At the HSE level, an O vacancy with Mg in place of Hf beside it near the interface of amorphous HfO2 on amorphous SiO2 (distance from interface 1 into the amorphous HfO2: 0.3 Å) (remark: one site in one model; a lower structure may be missing; a hybrid's energy for a metal is a doubtful reference; not checked against measurements) shows a passivation reaction energy (negative if exothermic) exchanging atoms with hcp Mg and hcp Hf (Fermi level at mid-gap of amorphous HfO2) of 1.34 eV. According to HISS, an O vacancy with Mg in place of Hf beside it near the interface of amorphous HfO2 on amorphous In2O3 (distance from interface 1 into the amorphous In2O3: 0.6 Å) (remark: one site in one model; a lower state of another sort isn't counted; a lower structure may be missing; a hybrid's energy for a metal is a doubtful reference; not checked against measurements) has a passivation reaction energy (negative if exothermic) exchanging atoms with hcp Mg and hcp Hf (Fermi level at mid-gap of amorphous In2O3) of 5.26 eV.